| formula | symmetry | case | theory | remark | result |
|---|---|---|---|---|---|
| TaVC2 | R-3m | - | PET-OMat-S (machine-learned potential) | - | volume 10.2 Å³ per atom |
| Hf2Zr3O10 | R-3m | at 2 GPa | PW91 | - | calculated band gap 3.43 eV |
| NbMoCo6 | P-6m2 | - | r2SCAN meta-GGA | - | volume 11.4 Å³ per atom |
| lithium bismuthate | R-3c | - | SevenNet-l3i5 (machine-learned potential) | - | elastic constant C44 63.48 GPa; Poisson's ratio (Hill average) 0.263; longitudinal speed of sound in a polycrystal 4.909 km/s; transverse speed of sound in a polycrystal 2.785 km/s; elastic Debye temperature 396.5 K |
| WMoSeTe3 | P3m1 | -1.6% biaxial strain in the (0001) plane | rev-vdW-DF2 | - | strain normal to the (0001) plane 0.779 % |
| Bi2TeSe | P3m1 | - | PET-OMat-S+D3(BJ) (machine-learned potential) | without LO-TO splitting | highest zone-center phonon frequency 159 cm⁻¹ |
| PdCo3GeSi3 | Pm | - | SevenNet-l3i5 (machine-learned potential) | - | shear modulus (Hill average) 47.36 GPa; Young's modulus (Hill average) 129.2 GPa |
| gallium(II) sulfide | - | 2D slab | PET-OMAD-S (machine-learned potential) | - | formation energy -0.66 eV per atom |